orthorhombic KBaBiUO7 (Imma), temperature: 900, bands: hse06, carriers: electrons, doping: 19
functional: r2SCAN's bands fitted to HSE06's (without spin-orbit coupling)
HSE06 bandgap used in the calculation: 2.67 eV

SnGeTe2 (R3m), temperature: 300, bands: hse06, carriers: electrons, doping: 19
functional: r2SCAN's bands fitted to HSE06's (without spin-orbit coupling)
HSE06 bandgap used in the calculation: 0.56 eV

chalcopyrite In0.5Ga0.5P, temperature: 300, bands: hse06, carriers: holes, doping: 19
functional: r2SCAN's bands fitted to HSE06's (without spin-orbit coupling)
HSE06 bandgap used in the calculation: 2.04 eV